zinc-blende ZnS (space group F-43m, #216), P substitutional on S, using elemental reference phases for the atomic chemical potentials | r2SCAN with HSE06 band edges (remark: not checked against measurements) | defect formation energy E^f for a mid-gap Fermi level: 2.01 eV | most stable charge state with the Fermi level at midgap: -1 e
hafnia (HfO2) (space group P42/nmc, #137), Rh substitutional on Hf, using elemental reference phases for the atomic chemical potentials | rev-vdW-DF2 with HSE06 band edges (remark: not checked against measurements) | defect formation energy E^f for a mid-gap Fermi level: 9.74 eV | most stable charge state with the Fermi level at midgap: -1 e
InAl3As4 (space group P-43m), Be on Al's site, an ordered alloy, with the pure elements as reservoirs | HSE06 hybrid DFT (remark: not checked against measurements) | defect formation energy E^f for a mid-gap Fermi level: 0.83 eV | most stable charge state with the Fermi level at midgap: -1 e | formation energy E_f of the defect with charge -1 for a Fermi level at the top of the valence band: 1.91 eV
rhombohedral aluminium fluoride, Ca substitutional on Al, using elemental reference phases for the atomic chemical potentials | rev-vdW-DF2 with HSE06 band edges (remark: not converged with the cell's size; not checked against measurements) | defect formation energy E^f for a mid-gap Fermi level: 1.60 eV | most stable charge state with the Fermi level at midgap: -1 e
rhombohedral LAO (space group R-3c, #167), Ti substitutional on Al, using elemental reference phases for the atomic chemical potentials | rev-vdW-DF2 with HSE06 band edges (remark: not checked against measurements) | defect formation energy E^f for a mid-gap Fermi level: -0.51 eV | most stable charge state with the Fermi level at midgap: 1 e
ordered ZnSe0.25S0.75 (space group P-43m, #215), Al at an interstitial site, atomically ordered alloy, each species in equilibrium with its pure elemental phase | HSE06 hybrid DFT (remark: a lower state may be missing; not checked against measurements) | defect formation energy E^f for a mid-gap Fermi level: 2.46 eV | most stable charge state with the Fermi level at midgap: 3 e | formation energy E_f of the defect with charge +3 for a Fermi level at the top of the valence band: -2.10 eV | formation energy E_f of the defect with charge -1 for a Fermi level at the top of the valence band: 7.22 eV
2H-molybdenum ditelluride, Rh substitutional on Mo, using elemental reference phases for the atomic chemical potentials | rev-vdW-DF2 with HSE06 band edges (remark: not checked against measurements) | defect formation energy E^f for a mid-gap Fermi level: 1.24 eV | most stable charge state with the Fermi level at midgap: 0.00 e
ordered Hf0.5Zr0.5O2 (space group Cmmm, #65), K substitutional on Zr, using elemental reference phases for the atomic chemical potentials | rev-vdW-DF2 with HSE06 band edges (remark: not checked against measurements) | defect formation energy E^f for a mid-gap Fermi level: 8.07 eV | most stable charge state with the Fermi level at midgap: -3 e
ordered Mg0.5Zn0.5Se (space group P-4m2, #115), Fe at an interstitial site, atomically ordered alloy, each species in equilibrium with its pure elemental phase | rev-vdW-DF2 with HSE06 band edges (remark: a lower state may be missing; not checked against measurements) | defect formation energy E^f for a mid-gap Fermi level: 2.32 eV | most stable charge state with the Fermi level at midgap: 1 e
cubic dysprosia, Hf substitutional on Dy, at the 8a Wyckoff position, CN = 6 (O), d_avg = 2.28 Å, Δμ_i = 0 for all exchanged species, referenced to the pure elements | rev-vdW-DF2 with HSE06 band edges (remark: a lower state may be missing; the guest's 4f shell is frozen; not checked against measurements) | defect formation energy E^f for a mid-gap Fermi level: -0.70 eV
ordered AlSb0.75As0.25 (space group P-43m, #215), I substitutional on Sb, atomically ordered alloy, each species in equilibrium with its pure elemental phase | r2SCAN+rVV10 with HSE06 band edges (remark: not checked against measurements) | defect formation energy E^f for a mid-gap Fermi level: 1.23 eV | most stable charge state with the Fermi level at midgap: 2 e
ordered GeSe0.25S0.75 (space group P-1, #2), F at an interstitial site, atomically ordered alloy, each species in equilibrium with its pure elemental phase | rev-vdW-DF2 with HSE06 band edges (remark: a lower state may be missing; not checked against measurements) | defect formation energy E^f for a mid-gap Fermi level: -2.23 eV | most stable charge state with the Fermi level at midgap: -1 e
stibnite antimony sulfide, Ta at an interstitial site, using elemental reference phases for the atomic chemical potentials | rev-vdW-DF2 with HSE06 band edges (remark: a lower state may be missing; an unsure finite-size correction; not checked against measurements) | defect formation energy E^f for a mid-gap Fermi level: -0.28 eV | most stable charge state with the Fermi level at midgap: 5 e
MgZn3Se4 (space group P-43m), As on Se's site, an ordered alloy, with the pure elements as reservoirs | r2SCAN with HSE06 band edges (remark: not checked against measurements) | defect formation energy E^f for a mid-gap Fermi level: 2.10 eV | most stable charge state with the Fermi level at midgap: -1 e
ordered Mg0.125Zn0.875Se (space group F-43m, #216), Ru at an interstitial site, atomically ordered alloy, each species in equilibrium with its pure elemental phase | r2SCAN with HSE06 band edges (remark: a lower state may be missing; not checked against measurements) | defect formation energy E^f for a mid-gap Fermi level: 3.25 eV | most stable charge state with the Fermi level at midgap: 1 e
2H-molybdenum diselenide (space group P63/mmc, #194), Pd at an interstitial site, using elemental reference phases for the atomic chemical potentials | HSE06 hybrid DFT (remark: a lower state may be missing; a hybrid suits this metal reservoir poorly; not checked against measurements) | defect formation energy E^f for a mid-gap Fermi level: 1.08 eV | most stable charge state with the Fermi level at midgap: 0.00 e | formation energy E_f of the defect with charge 0 for a Fermi level at the top of the valence band: 1.08 eV